Simulation summary

Within r2SCAN+rVV10, RbLiGe [C2/m] is found to have a computed band-gap energy of 0.00 eV.

Within r²SCAN, SrPdAl [P4/nmm] is found to have a bulk resistivity times mean free path along the axis where the product is largest of 39.7 ×10⁻¹⁶ Ω m².

CuNiFe₄O₈ [C2/m] was studied in r2SCAN+U, where its E_VBM − E_VBM(opposite spin) equals 0.13 eV and its conduction band edge splitting ΔE_c between spin channels equals 0.65 eV.

Na₆SnCl₈ [Fm3̄m] was studied in HSE, where its computed band-gap energy equals 4.33 eV.

K₂AgVCl₆ [C2/m] was studied in r2SCAN+U+rVV10, where its electric field gradient V_zz at V equals -6.47 ×10²¹ V/m², its η_Q(V) equals 0.74, its size of the V NMR quadrupolar coupling C_Q equals 8.13 MHz and its highest V NQR frequency equals 1.64 MHz.

Within HSE, Y3Ga5SnO14 [P321] is found to have a computed smallest direct gap of 5.10 eV, a computed band-gap energy (incl. SOC) of 5.07 eV and a computed E_g^dir (with SOC) of 5.09 eV.

TlSm2F7 [Cmmm] was studied in r²SCAN, where its enthalpy of formation equals -3.89 eV atom⁻¹.

Heusler Ba₂HgSn was studied in r²SCAN, where its n-type DOS effective mass equals 0.87 m_0, its effective density of states for electrons at T = 300 K equals 2e+19 cm^-3, its energy separation between the two lowest conduction bands equals 0.72 eV, its effective mass of a hole (m*_h) equals 0.14 m_0, its m*_DOS,h equals 0.88 m_0 and its valence band effective density of states N_v at 300 K equals 2.1e+19 cm^-3.

La₄RuSe₂S [P2/m] was studied in r2SCAN+rVV10, where its B_0 equals 69 GPa.

Within r2SCAN+rVV10, Ba₂ScInTe₅ [Cmc2₁] is found to have a pressure derivative of the band gap of -35.0 meV/GPa, a computed band gap volume deformation potential of 1.15 eV, a computed derivative of the smallest direct gap with respect to ln V of 0.97 eV and a bulk modulus B of 33.0 GPa.

Within r2SCAN+rVV10 shifted to the HSE06 gap, FrAgCu₂Se₂ [C2/m] is found to have a refractive index n_c at 589 nm of 2.25, a RI at 589 nm (along a) of 2.48 and a RI at 589 nm (along b) of 2.58.

Sc₈GaTe₃ [Pm] was studied in r²SCAN, where its mean atomic volume equals 23.4 A^3/atom.

C₉H₁₁AlN₂ [C2/m] was studied in r2SCAN+rVV10, where its E(VB) − E(VB−1) equals 0.32 eV.

Within r²SCAN, Ti₅Ni₆Zn [Immm] is found to have a Ti–Ni nearest-neighbor distance of 2.47 Å and a Ni–Zn nearest-neighbor distance of 2.69 Å.

Ba₂CaWO₆ [R3̄] was studied in r²SCAN, where its enthalpy of formation equals -3.07 eV atom⁻¹.

Within r2SCAN+rVV10, La₃ZnN [Pm3̄m] is found to have an average partial charge on lanthanum by Bader partitioning of 1.16 e, an average partial charge on zinc by Bader partitioning of -1.63 e and an average partial charge on nitrogen by Bader partitioning of -1.86 e.